Computed values

r²SCAN gives PdRhY₂ in P4/mmm, #123 an yttrium electric field gradient (V_zz) of -0.64 ×10²¹ V/m², an asymmetry parameter η of the Y EFG tensor of 0.00, a rhodium electric field gradient (V_zz) of 1.13 ×10²¹ V/m², an asymmetry parameter η of the Rh EFG tensor of 0.00, a palladium electric field gradient (V_zz) of -0.74 ×10²¹ V/m² and an asymmetry parameter η of the Pd EFG tensor of 0.00. r2SCAN+U+rVV10 predicts that FeAgBrCl₃ in P1, #1 has a silver electric field gradient (V_zz) of -1.27 ×10²¹ V/m², an asymmetry parameter η of the Ag EFG tensor of 0.99, an iron electric field gradient (V_zz) of 1.27 ×10²¹ V/m², an asymmetry parameter η of the Fe EFG tensor of 0.67, a bromine electric field gradient (V_zz) of -19.6 ×10²¹ V/m² and an asymmetry parameter η of the Br EFG tensor of 0.87. r²SCAN gives CaSO₄ in Pmn2₁, #31 a calcium electric field gradient (V_zz) of 2.99 ×10²¹ V/m², an asymmetry parameter η of the Ca EFG tensor of 0.06, a magnitude of e²qQ/h at the Ca site of 2.95 MHz, a Ca NQR frequency ν_NQR (highest line) of 0.632 MHz, a sulfur electric field gradient (V_zz) of -0.50 ×10²¹ V/m² and an asymmetry parameter η of the S EFG tensor of 0.65. r2SCAN+rVV10 predicts that Bi₂La₆As₃Te in C2/m, #12 has a bismuth electric field gradient (V_zz) of 1.81 ×10²¹ V/m², an asymmetry parameter η of the Bi EFG tensor of 0.07, a magnitude of e²qQ/h at the Bi site of 18.5 MHz, a Bi NQR frequency ν_NQR (highest line) of 3.08 MHz, a tellurium electric field gradient (V_zz) of -2.62 ×10²¹ V/m² and an asymmetry parameter η of the Te EFG tensor of 0.63. r²SCAN gives AlGa₂Au₆ in C2/m, #12 a gallium electric field gradient (V_zz) of 6.14 ×10²¹ V/m², an asymmetry parameter η of the Ga EFG tensor of 0.37, a magnitude of e²qQ/h at the Ga site of 25.4 MHz, a Ga NQR frequency ν_NQR (highest line) of 13.0 MHz, an aluminum electric field gradient (V_zz) of 1.13 ×10²¹ V/m² and an asymmetry parameter η of the Al EFG tensor of 0.62. r2SCAN+rVV10 gives Ca₂SrN in R-3m, #166 a strontium electric field gradient (V_zz) of -9.15 ×10²¹ V/m², an asymmetry parameter η of the Sr EFG tensor of 0.00, a magnitude of e²qQ/h at the Sr site of 67.5 MHz, a Sr NQR frequency ν_NQR (highest line) of 11.2 MHz, a calcium electric field gradient (V_zz) of 1.11 ×10²¹ V/m² and an asymmetry parameter η of the Ca EFG tensor of 0.00. r²SCAN gives NiNb₂Ge₂ in C2/m, #12 a nickel electric field gradient (V_zz) of 2.52 ×10²¹ V/m², an asymmetry parameter η of the Ni EFG tensor of 0.31, a magnitude of e²qQ/h at the Ni site of 9.87 MHz and a Ni NQR frequency ν_NQR (highest line) of 5.01 MHz. r²SCAN predicts that YOF in P2₁/c, #14 has a fluorine electric field gradient (V_zz) of -2.17 ×10²¹ V/m² and an asymmetry parameter η of the F EFG tensor of 0.93. r²SCAN gives Mg14CoNi in Amm2 a cobalt electric field gradient (V_zz) of 1.51 ×10²¹ V/m², an asymmetry parameter η of the Co EFG tensor of 0.41, a magnitude of e²qQ/h at the Co site of 15.3 MHz, a Co NQR frequency ν_NQR (highest line) of 3.22 MHz, a nickel electric field gradient (V_zz) of -0.73 ×10²¹ V/m² and an asymmetry parameter η of the Ni EFG tensor of 0.28. r2SCAN+rVV10 predicts that CsNpTeSe in R3m has a cesium electric field gradient (V_zz) of -10.9 ×10²¹ V/m², an asymmetry parameter η of the Cs EFG tensor of 0.01, a magnitude of e²qQ/h at the Cs site of 0.907 MHz, a Cs NQR frequency ν_NQR (highest line) of 0.194 MHz, a tellurium electric field gradient (V_zz) of 2.47 ×10²¹ V/m² and an asymmetry parameter η of the Te EFG tensor of 0.43. r²SCAN gives NaTi₂O₆As in C2/c, #15 a sodium electric field gradient (V_zz) of -0.80 ×10²¹ V/m², an asymmetry parameter η of the Na EFG tensor of 0.91, a magnitude of e²qQ/h at the Na site of 2.01 MHz, a Na NQR frequency ν_NQR (highest line) of 1.14 MHz, a titanium electric field gradient (V_zz) of -2.77 ×10²¹ V/m² and an asymmetry parameter η of the Ti EFG tensor of 0.91. r²SCAN gives Ga₃Sr₂Ba₂ in C2/m, #12 a barium electric field gradient (V_zz) of -5.49 ×10²¹ V/m², an asymmetry parameter η of the Ba EFG tensor of 0.54, a magnitude of e²qQ/h at the Ba site of 31.3 MHz, a Ba NQR frequency ν_NQR (highest line) of 16.4 MHz, a strontium electric field gradient (V_zz) of 5.55 ×10²¹ V/m² and an asymmetry parameter η of the Sr EFG tensor of 0.04.